Simulation summary

| formula | symmetry | case | method | remark | result |
|---|---|---|---|---|---|
| monoclinic RbTlCuAuI4 | C2 | uniaxial strain ∥ [100]: -1% | HSE | doubtful: the k-points may have missed a band edge, or a crossing of bands | calculated smallest direct gap 3.816 eV |
| orthorhombic SnSiO4 | Pnc2 | - | rMS-RPBEl | - | mean atomic volume 10 Å³/atom |
| Pd4Si3Ge | Pm | - | r²SCAN | - | density of states within about 0.2 eV of the Fermi energy 0.231 states/eV per atom |
| TlBiF4 | R-3m | - | r²SCANh | - | calculated smallest direct gap 5.075 eV |
| orthorhombic RbKBr2F2 | Cmcm | - | PET-MAD-S 1.6+D3(BJ) (machine-learned potential) | - | mean atomic volume 25 Å³/atom |
| Au8Sn | I4/mmm | on the lattice of Pt8Sn | GGA-PBEsol | - | frequency of the lowest Γ-point optical mode (negative values denote imaginary frequencies) 80.30 cm^-1 |
| hexagonal Ti4AlC2S | P-6m2 | - | MACE-MPA-0 (machine-learned potential) | - | frequency of the lowest Γ-point optical mode (negative values denote imaginary frequencies) 111.6 cm^-1 |
| Li2ScGaSe4 | I-4 | - | r²SCAN | - | calculated smallest direct gap 2.725 eV |
| tetragonal YScGa2N4 | P4mm | - | LC-ωPBE | - | calculated band gap 6.3 eV |
| Ti4C2SbTe | P-6m2 | - | PET-OMat-S (machine-learned potential) | - | enthalpy of formation -0.7 eV/atom |
| Sc5C | R-3m | - | LDA | doubtful: it includes the strain energy of another functional's geometry | enthalpy of formation -0.2 eV/atom |
| cubic Co3NiSi8 | Pm-3m | ε_biax = +4.5% in the (110) plane, all other strains zero | PET-OMAD-S (machine-learned potential) | - | energy difference ΔE with respect to the unstrained lattice 56.05 meV per atom; average in-plane stress (tensile positive) 14.08 GPa |
| triclinic BeCdZn4S2TeSe3 | P1 | - | r²SCAN | - | density 5.016 g/cm³; average distance from each atom to its closest neighbor 2.352 Å; a-axis lattice constant 5.674 Å; lattice constant b 5.676 Å; lattice constant c 8.803 Å; average distance d_avg from Be to the 4 nearest atoms 2.210 Å |
| hexagonal ZrWSi | P-62m | - | r²SCAN+D3(BJ)-ATM+SOC | - | mean atomic volume 17 Å³/atom |
| CdZnGeSe4 | I-4 | - | r²SCAN | - | ε(0) 10 |
| Nb2TiCN2 | I4/mmm | - | PET-OMat-S (machine-learned potential) | - | frequency of the lowest Γ-point optical mode (negative values denote imaginary frequencies) 135.1 cm^-1 |